According to r²SCAN, SrHf(PO4)2 (C2/m) has a density of 4.55 g/cm³, an energy above competing phases of 9 meV/atom and a cohesive energy of 6.22 eV/atom.
According to r²SCAN, orthorhombic WFeP (Pnma, No. 62) has a density of 12.61 g/cm³, an energy above competing phases of 25 meV/atom, a cohesive energy of 5.62 eV/atom and a states at Fermi level of 0.59 per eV per atom.
According to r²SCAN, triclinic Cd2B2O5 (P-1, No. 2) has a density of 5.14 g/cm³, an energy above competing phases of -3 meV/atom and a cohesive energy of 5.25 eV/atom.
According to r²SCAN, cubic La4Ge3 (I-43d, No. 220) has a density of 6.20 g/cm³, a cohesive energy of 4.88 eV/atom and a states at Fermi level of 0.02 per eV per atom.
According to r²SCAN, tetragonal AgHg2AlS4 (I-42m, No. 121) has a density of 5.85 g/cm³ and an energy above competing phases of 17 meV/atom.
According to r2SCAN+rVV10, monoclinic K2LiBP2 (P21/c, No. 14) has a density of 1.79 g/cm³, an energy above competing phases of 70 meV/atom and a cohesive energy of 3.34 eV/atom.
According to r2SCAN+rVV10, tetragonal KTiNi5Te2 (P4/mmm, No. 123) has a density of 6.69 g/cm³, an energy above competing phases of 63 meV/atom, a cohesive energy of 4.37 eV/atom and a states at Fermi level of 0.31 per eV per atom.
According to r²SCAN, orthorhombic LaCd3 (Cmcm, No. 63) has a density of 7.73 g/cm³, an energy above competing phases of -9 meV/atom, a cohesive energy of 2.16 eV/atom and a states at Fermi level of 0.77 per eV per atom.